Calculated properties

formula & space group & case & method & remark & result \\
\hline
Y-Ir-In compound Y$_5$Ir$_4$In & No. 123 & neutral missing Ir atom (v$_{Ir}$) (13-fold site), calculated in a cell of 40 atoms & DFT (PBEsol) & - & electronic DOS in a window of about ±0.4 eV centered on the Fermi energy 0.538 states/eV per atom \\
NbTi2SiC4 & P3m1 & (11-20) surface, 6.5 Å film & HSE06 hybrid DFT & - & electronic DOS in a window of about ±0.2 eV centered on the Fermi energy 0.258 states/eV per atom \\
La5Pd2Al & Fmmm & - & r2SCAN meta-GGA & - & cell parameter a 11.60 Å; cell length b 11.61 Å; lattice parameter c 13.78 Å \\
MgCd3Hg3Te7 & Cm & - & DFT (PBEsol) & - & cell parameter a 7.962 Å; cell length b 4.597 Å; lattice parameter c 26.28 Å \\
La8Rh3Co & R-3m & - & HSE06 hybrid DFT & - & electronic DOS in a window of about ±0.4 eV centered on the Fermi energy 0.790 states/eV per atom \\
V-Ru-Ag compound VRuAg$_2$ & No. 129 & (100) facet, 8.8 Å thick layer & r2SCAN meta-GGA & - & average distance from each atom to its closest neighbor 2.586 Å; height difference between the highest and lowest nuclei in the film 7.647 Å; minimum distance between any two atoms 2.266 Å \\
Ni-Ga-Al compound Ni$_2$Ga$_2$Al & No. 164 & - & DFT-LDA & - & volume per atom 13.0 Å^3/atom \\
δ-AuSn & P63/mmc & Ti substituting for Sn, 6.25% Ti & r2SCAN meta-GGA & doubtful: the cells may be in different spin or electronic states, so their differences needn't come from the stated change & mean dopant–neighbour distance over the 6 closest atoms 2.799 Å \\